Hf2VW (Fm-3m), on the lattice of Nb2VW by HSE06 → density of states within about 0.2 eV of the Fermi level 0.771 states/eV per atom, spin polarisation near the Fermi level 12.78 %, largest spin moment on one atom 2.480 μB
Ni6SiGa (P4/mmm) by GGA-PBEsol → density of states within about 0.2 eV of the Fermi level 0.926 states/eV per atom, spin polarisation near the Fermi level -25.00 %, largest spin moment on one atom 0.151 μB
tetragonal Sn2CaSb (P4/mmm, tetragonal), (001) plane strained biaxially by -1.5% by MS-B86bl → density of states within about 0.2 eV of the Fermi level 0.495 states/eV per atom, mean in-plane stress, positive in tension -1.330 GPa
rhombohedral GaAgAu2 (R-3m, rhombohedral) by GGA-PBEsol → density of states within about 0.2 eV of the Fermi level 0.305 states/eV per atom, mean Fermi velocity 9.570 10⁵ m/s, Drude plasma energy (mean over directions) 7.783 eV, Drude plasma energy (in the basal plane) 7.753 eV, Drude plasma energy (along c) 7.842 eV, resistivity times mean free path, ρλ (mean over directions) 9.386 10⁻¹⁶ Ω m²
rhombohedral MoV6 (R-3, rhombohedral), (0001) plane strained biaxially by +1.5% by LDA → density of states within about 0.2 eV of the Fermi level 1.480 states/eV per atom
C54 TiSi2 (Fddd), +1.6% biaxial strain in the (100) plane, other dimensions held by optB88-vdW → density of states within about 0.2 eV of the Fermi level 0.391 states/eV per atom
NbNi6Ge (P-6m2) by r2SCAN+rVV10 → density of states within about 0.2 eV of the Fermi level 0.415 states/eV per atom
1T-TiS2 (P-3m1), -2% uniaxial strain along [11-20] by vdW-DF3-opt1 → density of states within about 0.2 eV of the Fermi level 0.202 states/eV per atom, mean Fermi velocity 3.332 10⁵ m/s, energy relative to the unstrained cell 3.229 meV/atom, uniaxial stress, positive in tension -2.911 GPa
cubic CuPtMg2 (Fm-3m, cubic) by r²SCAN → density of states within about 0.2 eV of the Fermi level 0.297 states/eV per atom, mean Fermi velocity 10.71 10⁵ m/s, Drude plasma energy (mean over directions) 7.787 eV, resistivity times mean free path, ρλ (mean over directions) 8.937 10⁻¹⁶ Ω m²
trigonal W2NiCoAs4 (P-3m1, trigonal), with the lattice vectors of CoNiW2P4 by r2SCAN+rVV10 → density of states within about 0.2 eV of the Fermi level 0.282 states/eV per atom
rhombohedral ordered AgIn1.5Al1.5 (R32, rhombohedral) by r²SCAN (remark: doubtful) → density of states within about 0.2 eV of the Fermi level 0.354 states/eV per atom
orthorhombic TaWGe2Si2 (Amm2, orthorhombic) by r²SCAN → density of states within about 0.2 eV of the Fermi level 0.237 states/eV per atom, Drude plasma energy (mean over directions) 4.452 eV, resistivity times mean free path, ρλ (mean over directions) 17.53 10⁻¹⁶ Ω m²